## BaPbS2 (R-3m), (11-20) surface, 8.7 Å film
DFT (PBE) results
ionization potential: 3.9 eV

## monoclinic RbFeS2(001) surface (C2/c, monoclinic), 4.8 Å film
DFT (PBEsol) results
net magnetic moment: 0.7 μB per atom